Computed values

Zr (P6$_3$/mmc, #194), Co substituting for Zr at the I2 intrinsic stacking fault on (0001) | PBEsol on r2SCAN geometries (remark: not checked against measurements; a lower structure may be missing) | segregation energy at the site closest to the fault plane (negative = bound): 0.117 eV | minimum segregation energy among sites near the fault, negative if attractive: -0.134 eV
In-Ga-Zn oxide (amorphous, 2:3:1 metal atomic ratio), O atom (bonded to 3 In and 1 Zn; 2.67 Å from the defect) at an O vacancy (charge 0; the missing O was bonded to 2 In, 1 Ga and 1 Zn; nearest metals Zn at 1.6 Å, Ga at 1.7 Å, In at 2.4 Å, In at 2.6 Å and In at 3.5 Å) | HSE06 on r2SCAN geometries (remark: such values missed their lab check; a learned potential made the glass) | ¹⁷O quadrupole coupling constant (C_Q): 3.32 MHz
Al$_8$SbAs$_7$ (F$\bar{4}$3m, #216), interstitial P atom, an ordered alloy, in the growth that favours it most, with chemical potentials relative to the elements of -0.95 eV for P | r2SCAN with HSE06 band edges + a polaron self-interaction correction (remark: a lower state may be missing; not checked against measurements) | ΔE$_f$(q = 0) with the Fermi energy at the VBM: 3.88 eV | defect formation energy at mid-gap: 3.88 eV
H$_3$PO$_4$-assisted Si-O hydrolysis step in aqueous etching of SiO$_2$ (modeled by the Si(OH)$_3$-OSiH$_3$ cluster), 3 further explicit waters, etchant at 1 mol/L, associative path | r2SCAN-D4/SMD//B3LYP-D4 (remark: this method missed its lab check; the change with temperature is unreliable) | log10(k$_{Eyring}$/s⁻¹) per bond at 80 °C with 1 mol/L etchant: 0.2 | log10(k$_{Eyring}$/s⁻¹) per bond at 160 °C with 1 mol/L etchant: 0.4
amorphous In-Zn oxide (In:Zn = 1:2), Zn atom (neighbours O at 1.87, 2.00 and 2.03 Å; nearest metal Zn at 2.75 Å; 1.94 Å from the defect) with the most spin in its sphere at an O vacancy with one H 2.7 Å away (charge 0; as H on metal; the missing O was bonded to 1 In and 3 Zn; the metals nearest to the vacant site are Zn at 1.8 Å, Zn at 1.9 Å, Zn at 1.9 Å, In at 2.6 Å and In at 2.9 Å) | HSE06 on r2SCAN geometries (remark: a learned potential made the glass; it may ionize in a larger cell; this form is never the stable one in HSE06) | s-orbital spin population in the atom's PAW sphere: 0.070 electrons | p contribution to the atom's net spin in its projector augmented-wave (PAW) sphere: 0.063 electrons | net spin of d character in the atom's projector augmented-wave sphere: 0.002 electrons
scandium-doped Hf$_{0.5}$Zr$_{0.5}$O$_2$ in the polar Pca2_1 phase, Sc on 12.5% of cation sites with compensating V_O on 3.12% of O sites, (111) film at 0% biaxial strain, one quasi-random Hf14Zr14Sc4O62 cell, uniform polarization reversal with the polar and spacer layers swapping roles | r2SCAN+rVV10 (remark: not checked against measurements) | ferroelectric switching energy barrier: 39.3 meV per formula unit | relative energy of the reversed state (initial state = 0, dopants not redistributed): 27.9 meV per formula unit | c-axis spontaneous polarization, half the polarization change on switching: 40.8 μC/cm2 | spontaneous polarization along the film normal: 23.7 μC/cm2
monoclinic HfO$_2$, interstitial Fe atom, net spin 2 μB at charge 0 and 1 μB at charge -1 | DFT-HSE06 | mass-weighted displacement ΔQ between charge states 0 and -1: 3.74 amu^½ Å | largest atomic displacement between the 0 and -1 charge states: 0.30 Å
α-Al$_2$O$_3$(1$\bar{1}$02) hydroxylated to 4.1 terminal OH and 4.1 bridging OH per nm², etch step *Al + *OH + HCl(g) + H2O(g) → *Al-Cl + H2O(g) + H2O(g) (HCl turning OH into H2O, with H2O as the proton's relay), 1.22 nm² cell | HSE06-D3(BJ)//r2SCAN+rVV10 (remark: not checked against measurements; the path is probably at a poor site) | net energy change from isolated reactants to isolated products: -0.12 eV | relative energy of the adsorbed product state (separated reactants = 0): -2.27 eV
interstitial O near the interface of SiO2 on the polar faces of GaN, 0.2 Å into the GaN from interface 1, the Ga face, (0001), of GaN against SiO2, bonded to 4 Ga at charge +2, bonded to 3 Ga at charge -2, Fermi level at the VBM of GaN, against O2 molecules | DFT-r2SCAN (remark: one site in one model; not converged with the cell's size; its depth differs with its charge; not checked against measurements) | defect formation energy in charge state -1: 1.48 eV | defect formation energy in charge state -2: 3.59 eV
non-crystalline Ga-Zn oxide of metal composition Ga:Zn = 1:5, O atom (bonded to 1 Ga and 3 Zn; 3.27 Å from the defect) at an O vacancy (charge 0; the missing O was bonded to 1 Ga and 3 Zn; nearest metals Zn at 1.4 Å, Zn at 1.8 Å, Zn at 1.9 Å, Ga at 3.0 Å and Zn at 3.4 Å) | HSE06 on r2SCAN geometries (remark: such values missed their lab check; a learned potential made the glass; includes a lasting rearrangement of the glass) | ¹⁷O quadrupole coupling constant (C_Q): -1.21 MHz
Al(CH$_3$)Cl on the Al/Rh-terminated (110) surface of RhAl at an initial Al(CH$_3$) coverage of 5.9 nm⁻², 1.01 nm² cell | rev-vdW-DF2 | shortest Al-Rh distance (adsorbate Al, surface Rh): 2.54 Å | minimum Al(ads)-Al(surf) bond distance: 2.96 Å | adsorbate Al–C bond length: 1.99 Å | adsorbate C–H bond length: 1.10 Å | adsorbate Al–Cl bond length: 2.26 Å
beta-Si$_3$N$_4$, Hf dopant on a Si site, charge -2, no free-carrier scattering, 1e20 defects/cm³ | r2SCAN + T-matrix and Boltzmann transport (remark: this method missed its lab check on dopants that give free carriers; the defect's scattering is probably a little low; this method makes the pure crystal's conductivity far too high) | phonon thermal conductivity normal to the c-axis at room temperature: 39.3 W m-1 K-1 | κ$_L$ ∥ c at room temperature: 65.1 W m-1 K-1